DFT results

[PBE0-D3(BJ)/SMD//B3LYP-D4 with no outer waters] the aqueous equilibrium [Cu(C3H4N2)(OH)] + C3H3N2⁻ ⇌ [Cu(C3H3N2)2]⁻ + H2O, ligand, in any protonation state: pyrazole (remark: the same calculation in ωB97M-V/SMD missed its lab check; the method's mean absolute error on like measurements is 8.8 log units): log10 of the stability constant at 25 °C = 9.1
[rev-vdW-DF2] hydroxylated (-111)-oriented monoclinic HfO2 surface with 2.3 × 10¹⁴ terminal and 2.3 × 10¹⁴ bridging OH per cm², band of the bend of OH bonded to two Hf (mixed with the W-O stretch of O bonded to W; the highest in wavenumber of 4 such; one mode per cell) at the reacting site after the step O-H* + WF6 → O-WF5* + HF, slab model with a cell area of 1.3 nm² (remark: such values missed their lab check in r2SCAN+rVV10; the product may have lower forms): ω_harm = 999 cm⁻¹
[r2SCAN+rVV10] perovskite LaScO3, (110) film at -2% biaxial strain, space group Pnma (remark: not checked against measurements): O contribution to the valence band maximum = 0.96, Sc weight at the conduction band minimum (CBM) = 0.58, La weight at the conduction band minimum (CBM) = 0.38
[detailed balance with unit sticking on optB88-vdW//rev-vdW-DF2] SiCl2I2 adsorbed on Si-terminated tetragonal WSi2(112) (remark: the same calculation in rev-vdW-DF2 missed its lab check on binding energies; an adsorbate has partly split): log10 k_des (s⁻¹) at 200 °C = -2.1, log10 k_des (s⁻¹) at 300 °C = 1.0, log10 k_des (s⁻¹) at 400 °C = 3.2
[scalar-relativistic r2SCAN] Ne–Bi pair (neutral atoms, isolated), lowest electronic state located, positive if the negative end points away from Bi: dipole moment with the atoms 0.6 Å apart = 2.53 D, dipole moment with the atoms 0.7 Å apart = 1.86 D, dipole moment with the atoms 0.8 Å apart = -2.30 D, dipole moment with the atoms 0.9 Å apart = -3.17 D, dipole moment with the atoms 1 Å apart = -4.72 D, dipole moment with the atoms 1.1 Å apart = -4.13 D
[DFT (r2SCAN)] a Si dangling bond (backed by three Si) with N in place of the Si near the interface of Al2O3 on Si(001), 0.9 Å into the Si from interface 1, the upper (001) face of Si against Al2O3 (remark: one site in one model; not checked against measurements): passivation reaction energy (negative if exothermic) exchanging atoms with N2 molecules and Si (Fermi level at mid-gap of Si) = -1.48 eV
[RPBE//r2SCAN+rVV10] a-SiO2 with 1.4 free OH/nm², ligand transfer O* + Hacac → O-H* + acac*, which hands acac to a top Si atom (originally bonded to 4 O), in-plane supercell area: 1.45 nm2 (remark: not checked against measurements; one patch of a glass that a learned potential made; the site is in a strained three-membered ring; the surface is metastable, as it has a lower form): adsorption energy before reaction (negative if bound) = -0.38 eV, E(product) − E(separated reactants) = 0.02 eV, reaction energy (from the separated reactants to the product, in the surface's lowest form found) = -0.20 eV
[HSE06 on r2SCAN geometries] amorphous In-Ga-Zn oxide (In:Ga:Zn = 2:1:2), O atom (bonded to 2 In and 2 Zn at 1.92 to 2.26 Å), defect-free, quenched sample 2 (remark: such values missed their lab check; a learned potential made the glass): ¹⁷O quadrupole coupling constant (C_Q) = 1.09 MHz
[transition-state theory on rev-vdW-DF2//r2SCAN+rVV10 (no better than guessing on published processes)] bare W(110) versus amorphous Si3N4 with 4.3 NH2 and 4.3 NH per nm², initial uptake of tetrakis(dimethylamido)hafnium after the inhibitor butanal (100 Pa; a layer with a one-molecule gap in each cell wherever it stays), precursor at 10 Pa (remark: this method missed its lab check on sticking probabilities; first steps on ideal surfaces, not a film's selectivity; one patch of a glass that a learned potential made; the slab has a lower form; this approach missed its lab check on selectivity; uptake on W(110) may be too high): lg of the substrate-to-substrate uptake rate ratio, W(110) divided by Si3N4, T = 150 °C = -3.7, lg of the substrate-to-substrate uptake rate ratio, W(110) divided by Si3N4, T = 250 °C = -3.0, lg of the substrate-to-substrate uptake rate ratio, W(110) divided by Si3N4, T = 350 °C = -2.5
[r2SCAN+rVV10] free-standing (110) slab of tetragonal (P42/nmc) Hf0.5Zr0.5O2 with 7 cation layers, bare slab with cations ordered in alternating Hf and Zr planes, Miller indices for a 3.6 × 3.6 × 5.2 Å cell (remark: not checked against measurements): parent bulk phase energy with the monoclinic (P21/c) bulk set to zero = 94.9 meV per cation
[r2SCAN+rVV10] Si(100)-(2×1), with one NH2 and one H on each dimer, and every NH2 on the same side of the row, reaction N-H* + Zr(NMe2)4 → N-Zr(NMe2)3* + HNMe2 (first ligand exchange), 1.18 nm² cell: Zr–N interatomic distance for the new bond in the product structure = 2.07 Å
[r2SCAN+rVV10] shorted MIM structure with TiN(001) plates and a (001)-oriented P4mm BaTiO3 insulator, 17 cation planes thick, ending in TiO2, rock-salt TiN strained to fit the film, abrupt single-domain model, at the interface that the polarization points toward (remark: not checked against measurements; the electrode is strained by up to 6.1%): areal density of O(film)–Ti(electrode) contacts = 12.7 per nm², d_min(O_film–Ti_electrode) = 2.01 Å, ⟨d⟩ of O(film)–Ti(electrode) contacts = 2.01 Å, areal density of Ti(film)–N(electrode) contacts = 6.4 per nm², d_min(Ti_film–N_electrode) = 2.08 Å, ⟨d⟩ of Ti(film)–N(electrode) contacts = 2.08 Å
[hybrid DFT (HSE06)] β-Si3N4 (space group P63/m), H_i-H_i, charge -1, spin 1/2, about Cs symmetry, nucleus: N with 3 Si at 1.71 to 1.75 Å, 1.75 Å from the atom with the most spin, mean of 2 alike, the higher in isotropic coupling's size of 2 such (remark: this charge is never the stable one): isotropic ¹⁴N hfcc = 40.7 MHz, ¹⁴N dipolar HFCC A_dip (A∥ = A_iso + 2A_dip) = 1.35 MHz, ¹⁴N quadrupole coupling constant e²qQ/h = -2.15 MHz, ηQ = 0.15, spin density integrated over the atom's Voronoi cell = 0.058 electrons, l = 0 projected spin population in the atom's PAW sphere = 0.012 electrons
[transition-state theory on rev-vdW-DF2//r2SCAN+rVV10] GaAs(110), with one OH on each top Ga and one H on each top As, etch step *Ga + *OH + HF(g) + H2O(g) → *Ga-F + H2O(g) + H2O(g) (HF turning OH into H2O, with H2O as the proton's relay), in-plane supercell area: 1.35 nm2 (remark: not checked against measurements; the products lie above the transition state; the surface is metastable, as it has a lower form): log10 of the rate constant (s⁻¹) from the adsorbed state at 25 °C = 9.2, log10 of the rate constant (s⁻¹) from the adsorbed state at 250 °C = 10.4, log10 of the rate constant (s⁻¹) from the adsorbed state at 600 °C = 11.1
[HSEsol] ZnGaInO4 (space group P2/m), Zn_In defect, cations ordered, energetically most favourable configuration at each charge (remark: its two charges lie on unlike sites or axes; not checked against measurements): (-/0) acceptor level above the valence band = 0.52 eV, pressure coefficient of the energy separation from the VBM up to the (0/-1) level = 1 meV/GPa, ∂(E_CBM − ε(0/-1))/∂P = 22 meV/GPa
[optB86b-vdW] bilayer of H-WSTe (Te-W-S from the bottom) on MoSe2 sliding from AbA BcB to AbA CaC stacking, stacking sequence read from the bottom up, capital letters denote anions, lattice-matched by strain (remark: not checked against measurements): lattice constant = 3.317 Å, change in the electrostatic potential step (top vacuum minus bottom vacuum) = 75.8 mV, switchable vertical polarization in 2D (half the absolute difference in areal dipole density between the two states) = 0.335 pC/m
[DFT (LDA)] Mg-Ti co-doped wurtzite AlN with 12.5% Mg and 12.5% Ti on the cation sites, zero external stress, single Al36Mg6Ti6N48 SQS cell, lowest-lying free (unconstrained) switching path found, 48-f.u. cell (remark: not checked against measurements): barrier height for polarization switching = 69.8 meV per formula unit
[DFT (r2SCAN)] sapphire (Al2O3), Mo_Al defect, energetically preferred configuration in each charge state (remark: the supercell may bias an open shell's anisotropy; not checked against measurements): biaxial strain coefficient of the formation energy, (001) plane, tensile strain positive, charge state q = 0 = -249 meV/%, dE_f/dε (uniaxial stress ∥ [100], tensile ε > 0, q = 0) = -88 meV/%
[LAK on r2SCAN geometries] InP (space group F-43m) doped with 6.1×10²⁰ cm⁻³ Ge occupying 3.12% of the P sublattice, periodic doping, neutral charge state, lattice vectors held at pristine r2SCAN+rVV10 values, SOC off (remark: not checked against measurements): valence-band shift ΔEv relative to the undoped crystal, aligned at the host cores = 0.197 eV, VBM spectral weight = 80 %, germanium character of the valence band edge = 12 %, change in CBM energy due to doping, with the host atom cores as reference = 0.065 eV, retained spectral weight at the conduction band minimum (CBM) = 98 %, germanium character of the conduction band edge = 1.0 %
[DFT (r2SCAN)] amorphous mixed oxide of indium, gallium and zinc in the atomic proportions 5:1:6, O atom (bonded to 1 In, 1 Ga and 2 Zn; 3.92 Å from the defect) at an O vacancy (charge +2; the missing O was bonded to 2 In and 1 Zn; nearest metals Zn at 2.1 Å, In at 2.4 Å, In at 2.4 Å, Zn at 3.0 Å and In at 3.3 Å) (remark: such values missed their lab check; a learned potential made the glass; includes a lasting rearrangement of the glass; the sign means little, as η is near 1): ¹⁷O quadrupole coupling constant (C_Q) = -1.76 MHz, asymmetry parameter η of the electric field gradient tensor = 0.92
[TASK] H interstitial near the o-Hf0.5Zr0.5O2(100)/a-SiO2 interface, 4.1 Å into the orthorhombic Hf0.5Zr0.5O2 from interface 2, bonded to 1 O at charge +1, bonded to 1 Hf + 2 Zr at charge -1 (remark: one site in one model; one charge is only metastable; the H stays a proton, with its electrons on the stack's own atoms; its depth differs with its charge; the same calculation in HSE06 missed its lab check): position of the +1/0 level above the valence-band top of orthorhombic Hf0.5Zr0.5O2 = 5.49 eV
[r2SCAN+rVV10] monoclinic (P21/c) ZrO2 with Y on 6.25% of the cation sites and F on 3.12% of the anion sites, stress-free, one quasi-random Zr30Y2O62F2 cell (remark: not checked against measurements): smallest pseudocubic lattice constant = 5.159 Å, intermediate pseudo-cubic cell parameter = 5.232 Å, long-axis lattice parameter of the pseudocubic cell = 5.325 Å
[ωB97M-V//ωB97X-D3(BJ)] gaseous GeMe3(O2CH), name: (formato)trimethylgermane (remark: not checked against measurements; the ion is at best metastable): adiabatic electron affinity EA_ad (anion fragments into a weakly bound complex) = -0.60 eV, vertical detachment energy of the anion (weakly bound fragments) = 3.07 eV
[PBE0-D3(BJ)/SMD//B3LYP-D4] the aqueous cleavage of the Si-F bond of SiF3-F by NH3, 3 further explicit waters, etchant at 1 mol/L, associative path (remark: this method missed its lab check): activation free energy at 25 °C (largest rise from the reactants or any earlier minimum) = 77.7 kJ mol⁻¹, lg(k/s⁻¹) per bond from Eyring theory at 25 °C and c(etchant) = 1 mol/L = -0.8